Simulation summary

CHF3 adsorbed on TiN(111) terminated by a complete O layer on the sites of the next N layer, coverage 1.08 per nm², intact by r2SCAN+rVV10 (remark: an idealized termination) => deformation energy of the substrate 0.00 eV, adsorbate distortion energy 0.00 eV, interaction energy of the deformed adsorbate and surface -0.23 eV, change in nonlocal dispersion energy on adsorption -0.16 eV, ΔE_ZPE on adsorption 0.01 eV, highest adsorbate harmonic frequency 3107 1/cm
N2 on amorphous HfO2 with 6.7 OH/nm², coverage 0.84 per nm², intact by r2SCAN+rVV10 (remark: one small patch, and a learned potential made the glass) => deformation energy of the substrate 0.02 eV, adsorbate distortion energy 0.00 eV, interaction energy of the deformed adsorbate and surface -0.33 eV, change in nonlocal dispersion energy on adsorption -0.16 eV, ΔE_ZPE on adsorption 0.03 eV, highest adsorbate harmonic frequency 2422 1/cm
benzotriazole adsorbed on hydroxylated α-Al2O3(0001), with 15.3 bridging OH per nm², coverage 0.73 per nm², intact by r2SCAN+rVV10 => deformation energy of the substrate 0.17 eV, adsorbate distortion energy 0.10 eV, interaction energy of the deformed adsorbate and surface -1.29 eV, change in nonlocal dispersion energy on adsorption -0.44 eV
isobutene adsorbed on α-cristobalite SiO2(101) with 4.9 single silanols per nm², coverage 0.61 per nm², intact by r2SCAN+rVV10 => deformation energy of the substrate 0.07 eV, adsorbate distortion energy 0.00 eV, interaction energy of the deformed adsorbate and surface -0.60 eV, change in nonlocal dispersion energy on adsorption -0.22 eV
CoCp(CO)2 adsorbed on Si(100)-(2×1), with one OH and one H on each dimer, and every OH on the same side of the row, coverage 0.85 per nm², intact by r2SCAN+rVV10 => deformation energy of the substrate 0.07 eV, adsorbate distortion energy 0.00 eV, interaction energy of the deformed adsorbate and surface -0.66 eV, change in nonlocal dispersion energy on adsorption -0.33 eV
H2O2 adsorbed on Si0.5Ge0.5(100), with OH on each dimer's Si and H on its Ge, on alternate sides of the row, coverage 0.82 per nm², intact by r2SCAN+rVV10 (remark: one random arrangement of the alloy; at best metastable, as a reacted form is lower in r2SCAN+rVV10) => deformation energy of the substrate 0.04 eV, adsorbate distortion energy 0.02 eV, interaction energy of the deformed adsorbate and surface -0.76 eV, change in nonlocal dispersion energy on adsorption -0.12 eV, ΔE_ZPE on adsorption 0.05 eV, highest adsorbate harmonic frequency 3610 1/cm
trifluoroacetylacetone (enol) adsorbed on bare cubic TaN(100), distorted, coverage 0.65 per nm², intact by r2SCAN+rVV10 (remark: the thin slab distorts; the surface is metastable, as it has a lower form) => deformation energy of the substrate 0.79 eV, adsorbate distortion energy 2.86 eV, interaction energy of the deformed adsorbate and surface -7.66 eV, change in nonlocal dispersion energy on adsorption -0.75 eV
tBuNH2 adsorbed on Ir(111), with a quarter layer of O in fcc hollows (2×2), coverage 0.98 per nm², intact by r2SCAN+rVV10 => deformation energy of the substrate 0.16 eV, adsorbate distortion energy 0.12 eV, interaction energy of the deformed adsorbate and surface -2.18 eV, change in nonlocal dispersion energy on adsorption -0.54 eV
AlMe2Cl adsorbed on bare anatase TiO2(001), coverage 0.78 per nm², intact by r2SCAN+rVV10 (remark: the real surface's reconstruction is left out; at best metastable, as a reacted form is lower in r2SCAN+rVV10) => deformation energy of the substrate 2.18 eV, adsorbate distortion energy 3.90 eV, interaction energy of the deformed adsorbate and surface -9.27 eV, change in nonlocal dispersion energy on adsorption -0.48 eV
Hf(OiPr)4 adsorbed on amorphous Si3N4 with 4.3 NH2 and 4.3 NH per nm², coverage 0.43 per nm², intact by r2SCAN+rVV10 (remark: partly dissociated, with a bond stretched by over 18%; one small patch, and a learned potential made the glass; the surface is metastable, as it has a lower form; a bond of the surface opens) => deformation energy of the substrate 2.48 eV, adsorbate distortion energy 1.67 eV, interaction energy of the deformed adsorbate and surface -6.13 eV, change in nonlocal dispersion energy on adsorption -0.94 eV
iPrNH2 adsorbed on bare Cu(111), coverage 1.14 per nm², intact by r2SCAN+rVV10 => deformation energy of the substrate 0.08 eV, adsorbate distortion energy 0.05 eV, interaction energy of the deformed adsorbate and surface -1.21 eV, change in nonlocal dispersion energy on adsorption -0.35 eV